At the PET-MAD-S 1.6 (machine-learned potential) level, Cd1 Se5 Sn4 (space group I4/m) shows an enthalpy of formation of -0.46 eV per atom. According to HSE06+D3(BJ), the neutral point defect V_{S} (3-fold site) in As2 Bi4 S3 (space group P-3m1) (36 atoms/cell) has a calculated largest eigenvalue gap in the neighborhood of the Fermi level of 0.428 eV and a calculated energy gap between occupied and unoccupied states of 0.290 eV. According to HSE06, a vanadium-for-Ti substitution (site 2 of 5) in ordered Hf₀.₅Ti₂.₅N₂O₃ (space group Cm) (1 of 15 replaced) has a lattice parameter a of 9.921 Å, a lattice parameter b of 3.853 Å, a lattice parameter c of 9.846 Å, a mean dopant-site bond length (CN = 6) of 2.004 Å and a ΔV/V (per-atom volumes) of -0.039 %. According to PBEsol, a (010) slab of F8 Mg1 Sr1 Zn2 (space group Cmmm) (3.5 Å thick film) has an E_surf of 0.61 J/m^2. At the TM level, Mn substituting for Nb in LiNbO2 (space group P63/mmc) (1 in 8) shows a M_tot per cell of 2 μ_B and a maximum site-projected spin moment of 3.229 μ_B. According to r2SCAN, the neutral point defect La_{In} in In1 La1 Rh1 (space group P31m) (27 atoms/cell) has an average displacement of first-nearest-neighbor atoms away from the defect site of 0.089 Å and a maximum displacement of a host atom from its unrelaxed position of 0.213 Å. At the r2SCAN+D3(BJ) level, a neutral Li interstitial in TaSn2SSe5 (space group Cm) (27-atom cell) shows a maximum displacement of a host atom from its unrelaxed position of 0.188 Å. According to SCAN, a (001) slab of Al2 Ge1 O5 (space group Cmcm) (4.7 Å thick film) has a calculated band-gap energy of 3.04 eV. According to PBEsol, the (11-20) surface of Ta2MoN3 (space group P-6m2) (7.3 Å film) has a workfunction of 4.49 eV. According to r2SCAN+SOC, Rh5 Sc4 Zr1 (space group P4/mmm) has a D(E) averaged from about 0.2 eV below to about 0.2 eV above EF of 0.485 states/eV per atom. At the PBEsol level, the (110) surface of Y2AuZn (space group Fm-3m) (10.0 Å film) shows an E_surf of 1.09 J/m^2. According to optPBE-vdW, Pb substituting for In in SrInB2O6 (space group R-3) (1 in 4) (remark: doubtful: it includes the strain energy of another functional's geometry) has a substitution energy E_sub of 0.66 eV. According to HSE06, the neutral point defect V_{Sb} (site 2 of 3) in B1 Ga1 P1 Sb1 (space group Cm) (24-site supercell, all Δμ = 0 relative to the elemental phases) (remark: doubtful: it includes the strain energy of another functional's geometry) has a defect formation enthalpy ΔHf of 2.01 eV. At the mBEEF level, the (010) surface of RuRhPtAl3 (space group Amm2) (8.3 Å film) shows a workfunction of 4.99 eV. At the PBEsol level, a (100) slab of matlockite-type BaFI (space group P4/nmm) (11.5 Å thick film) shows an average nearest-neighbor distance ⟨dNN⟩ of 2.883 Å, a slab thickness between the outermost nuclei of 9.635 Å and a separation of the closest pair of atoms of 2.529 Å. According to HSE06, the neutral point defect Ba_{Ca} in Ba1 Ca1 In1 Zn1 (space group F-43m) (32 atoms/cell) has a D(E) averaged from about 0.4 eV below to about 0.4 eV above EF of 0.623 states/eV per atom.